{"formula": "Ba2TlNbO6", "sg": "R-3", "xc": "DFT (LDA)", "calculated VBM–CBM gap [eV]": 2.2}
{"formula": "TiPdSi", "sg": "P-62m", "xc": "DFT-PBEsol", "formation energy per atom [eV/atom]": -0.9}
{"formula": "Mg4La4BiSb3O2", "sg": "Amm2", "xc": "DFT-HSE06", "formation energy per atom [eV/atom]": -1.5}
{"formula": "La2NiCu", "sg": "Amm2", "case": "shear strain of +4.5% between the [100] and [001] directions", "xc": "WC", "D(E) averaged from about 0.2 eV below to about 0.2 eV above EF [states/eV per atom]": 0.950, "Fermi velocity averaged over the Fermi surface [10⁵ m/s]": 2.819, "strain energy [meV per atom]": 1.899, "shear component of the stress tensor [GPa]": 0.741}
{"formula": "Mo4S2Se5Te", "sg": "P3m1", "xc": "DFT (LDA)", "calculated minimum vertical band gap [eV]": 0.472}
{"formula": "AgIn", "sg": "P6/mmm", "xc": "PET-OMAD-S (machine-learned potential)", "formation energy per atom [eV/atom]": 0.0}
{"formula": "ScGeIO6", "sg": "P312", "case": "on the lattice of ScPbIO6", "xc": "HSE06+BSE", "median of the optical transition energies [eV]": 5.891}
{"formula": "InCuPbS3", "sg": "Cmcm", "xc": "DFT-PBEsol", "cell volume per atom [Å³/atom]": 20}
{"formula": "Cs2HgPo2", "sg": "C2/m", "xc": "DFT-PBEsol", "cell volume per atom [Å³/atom]": 51}
{"formula": "Nb3Sb2", "sg": "R-3m", "case": "at 4 GPa", "xc": "DFT (LDA)", "calculated VBM–CBM gap [eV]": 0.0}
{"formula": "Fe7Co", "sg": "I4/mmm", "xc": "DFT-HSE06", "D(E) averaged from about 0.2 eV below to about 0.2 eV above EF [states/eV per atom]": 0.391, "spin polarisation near the Fermi level [%]": -50.17, "max. atomic spin moment ms [Bohr magnetons]": 2.956}
{"formula": "ScAg2Zn", "sg": "Fm-3m", "xc": "DFT-r2SCAN", "cell volume per atom [Å³/atom]": 17}
{"formula": "AuPd2In2", "sg": "I4mm", "xc": "PET-OMat-S (machine-learned potential)", "lowest optical-branch frequency at the BZ center (negative for an imaginary mode) [1/cm]": 55.91}
{"formula": "Zn3FeS4", "sg": "I-42m", "xc": "MACE-MPA-0 (machine-learned potential)", "shear modulus (VRH average) [GPa]": 25.14, "modulus of elasticity (Hill average) [GPa]": 67.28, "elastic stiffness coefficient c11 [GPa]": 88.04, "elastic stiffness coefficient c12 [GPa]": 60.78, "elastic stiffness coefficient c13 [GPa]": 60.28, "elastic stiffness coefficient c33 [GPa]": 85.44}
{"formula": "Co2WAl2", "sg": "I4/mmm", "xc": "DFT-HSE06", "remark": "doubtful", "formation energy per atom [eV/atom]": 0.1}
{"formula": "HfSn2", "sg": "Cmcm", "xc": "LAK", "remark": "doubtful", "D(E) averaged from about 0.2 eV below to about 0.2 eV above EF [states/eV per atom]": 0.308}